GGA-PBE run on Ag₃PS₄(100) slab [Pmn2₁], 7.5 Å film finished: ionization potential = 5.73 eV
HSE06 run on ScGaAl2O6 [R3] finished: calculated band gap = 6.61 eV
GGA-PBEsol run on Ti₃Nb₂N₅ [Immm] finished: lattice constant a = 3.004 Å, lattice constant b = 4.283 Å, lattice constant c = 15.22 Å, density = 6.775 g/cm³, mean distance to the nearest neighbour = 2.109 Å, shortest distance between two atoms = 2.090 Å
GGA-PBE run on FeCo7 [P4/mmm], Au substituting for Co (site 2 of 4), 14.3% Au finished: density of states within about 0.4 eV of the Fermi level = 1.157 states/eV per atom, spin polarisation near the Fermi level = -62.88 %, net spin moment of the cell = 12.27 μB, largest spin moment on one atom = 2.476 μB
r²SCAN run on Hf₄Zr₂C₅N [Pm] finished: density of states within about 0.4 eV of the Fermi level = 0.140 states/eV per atom
GGA-PBE run on ordered Zr₀.₅Ti₀.₅Ge(010) slab [Amm2], 5.8 Å film finished: mean distance to the nearest neighbour = 2.696 Å, distance between the film's outermost nuclei = 4.181 Å, shortest distance between two atoms = 2.621 Å
GGA-PBEsol run on CoCu2 [Fm-3m] finished: lattice constant a = 5.433 Å
SevenNet-0+D3(BJ) (machine-learned potential) run on NaMo₃Se₃ [P6₃/m] finished: volume = 19.7 Å³/atom
HSE06@PBE run on KSbO₃ [R-3] finished: calculated widest gap near the Fermi level = 4.227 eV, calculated gap between filled and empty levels = 4.227 eV
GGA-PBE run on SbVSe₄ [Imma] finished: density of states within about 0.4 eV of the Fermi level = 0.455 states/eV per atom
GGA-PBE run on ordered Hf₀.₅Zr₀.₅O₂(110) slab [I4₁/a], 3.6 Å film finished: ionization potential = 6.20 eV
GGA-PBEsol run on NiSi2, (111) film, about 12 Å thick, with Cu for the outermost Si finished: calculated band gap = 0.00 eV